{"formula": "HgTa3O7F3", "sg": "Amm2", "xc": "DFT-HSE06", "volume per atom [A^3/atom]": 14.0}
{"formula": "Sb₂OSe₂", "sg": "C2/m", "xc": "phonons at Γ and the response to a field (r2SCAN+rVV10)", "static dielectric constant used in AMSET": 64.9, "effective polar-mode energy Epo [meV]": 29}
{"formula": "Sc₂SnSe₄", "sg": "Pnma", "xc": "r2SCAN+rVV10 with the gap of HSE06, with independent particles", "film extinction coefficient at 365 nm": 1.62, "real part of the film's complex refractive index at 365 nm": 3.46}
{"formula": "TmMgS₂", "sg": "Fd3̄m", "xc": "DFT-r2SCAN", "second-highest principal plasma energy divided by the highest": 1, "solar absorptance of a flat surface [%]": 55, "luminous transmittance in daylight (200 nm film) [%]": 2, "localised surface plasmon Q factor (−ε1/ε2) for 555 nm light": 0.00, "reflectance R at λ = 555 nm [%]": 14, "difference in reflectivity between polarization directions at a wavelength of 555 nm [points]": 0}
{"formula": "hexagonal GeSb2Te4", "sg": "R-3m", "xc": "rev-vdW-DF2", "ρ [g/cm³]": 6.30, "ΔE vs. competing phases [meV per atom]": 3, "measured": "density = 6.467 g/cm³ (stable, layered, calculated from lattice parameters)"}
{"formula": "WRuB₄", "sg": "Pmma", "case": "(013) slab", "xc": "DFT-r2SCAN", "E_vac − EF [eV]": 4.69}
{"formula": "InO (indium monoxide)", "sg": "Pnnm", "xc": "DFT-r2SCAN", "total magnetic moment per atom [μB per atom]": 0.00}
{"formula": "Cu₂GeO₃", "sg": "Cmc2₁", "case": "temperature: 600, bands: hse06, carriers: holes, doping: 19", "xc": "perturbation theory (r2SCAN+U)", "electronic contribution to the dielectric constant as entered in AMSET": 4.1}
{"formula": "TlMg₂SbO₆", "sg": "P1̄", "xc": "r2SCAN+rVV10", "total magnetic moment per atom [μB per atom]": 0.00}
{"formula": "Sn6SiO8", "sg": "F-43m", "case": "gap: G0W0, wavelength: 248, period: 100, width: 30, height: 150", "xc": "Meep, on r2SCAN with the gap of G0W0 from r2SCAN", "extinction ratio of the wire-grid polariser at a wavelength of 248 nm [dB]": 26.4, "transmittance of the wire-grid polariser at a wavelength of 248 nm [%]": 45}
{"formula": "Mg2ZnO3", "sg": "P-3m1", "case": "temperature: 300, grain: 20", "xc": "Boltzmann equation in PET-MAD, on a structure that the potential relaxed and DFT didn't", "average phonon thermal conductivity at 300 K from Boltzmann transport with an ML potential [W/mK]": 11.71, "BTE-calculated κ_latt in the direction of easiest heat flow at 300 K (ML interatomic potential) [W/mK]": 13.22, "lowest principal lattice thermal conductivity (LTC) at 300 K from a phonon BTE calculation with a machine learning potential (MLP) [W/mK]": 8.69, "κph anisotropy ratio (max/min, 300 K, MLFF + BTE)": 1.52, "average isotopically pure lattice thermal conductivity at 300 K (BTE, machine-learning potential) [W/mK]": 12.11, "mean frequency-normalised phonon linewidth at 300 K from MLIP-based Boltzmann transport [%]": 2.04}
{"formula": "MnRh₂O₄", "sg": "Pnma", "case": "(100) slab", "xc": "r2SCAN+U", "surface formation energy [J/m^2]": 1.41}
{"formula": "Ba₄In₈AsP₇", "sg": "P3m1", "case": "start: r²SCAN, carriers: holes", "xc": "G0W0 from r2SCAN, with spin-orbit coupling where it matters, at 300 K", "DOS mass of holes mdh from G0W0 quasiparticle bands [m_0]": 0.25}
{"formula": "TiCrTc₂", "sg": "Fm3̄m", "xc": "DFT-PBEsol", "bulk modulus K [GPa]": 262}
{"formula": "Be₁₂BC₅", "sg": "P3̄m1", "xc": "DFT-PBEsol", "bulk modulus K [GPa]": 195}
{"formula": "MnFeNi2B4", "sg": "Pmm2", "case": "(111) surface", "xc": "DFT-r2SCAN", "surface formation energy [J/m^2]": 1.98}